Simulation summary

[r2SCAN+rVV10] W13Mo3S31 (R3m, rhombohedral): shear modulus = 40 GPa, Young's modulus = 97 GPa
[r²SCAN] Hf3Co2CuInSb2 (Imm2, orthorhombic): shear modulus = 82 GPa, Young's modulus = 206 GPa
[r2SCAN+rVV10] Ag2MgSnO4 (C2/c, monoclinic): shear modulus = 38 GPa, Young's modulus = 105 GPa
[r²SCAN] Cs2SnO3 (Cmcm, orthorhombic): shear modulus = 19 GPa, Young's modulus = 49 GPa
[r²SCAN] Hf6W3Mo2Re6Zn (R-3m, rhombohedral): shear modulus = 91 GPa, Young's modulus = 241 GPa
[r²SCAN] L12 Pt3Zn: shear modulus = 72 GPa, Young's modulus = 196 GPa
[r2SCAN+U] Fe12SbO4(PO4)7 (P1, triclinic): shear modulus = 40 GPa, Young's modulus = 104 GPa
[r2SCAN+U+rVV10] Sr2NiF6 (P-3, trigonal): shear modulus = 42 GPa, Young's modulus = 110 GPa
[r²SCAN] Y2Pt2O7 (Fd-3m): shear modulus = 103 GPa, Young's modulus = 266 GPa
[r²SCAN] K3LiNb4O12 (P4mm, tetragonal): shear modulus = 77 GPa, Young's modulus = 193 GPa
[r²SCAN] V3AuC2 (P2/m, monoclinic): shear modulus = 94 GPa, Young's modulus = 247 GPa
[r2SCAN+rVV10] AgMgPS4 (Pc, monoclinic): shear modulus = 15 GPa, Young's modulus = 40 GPa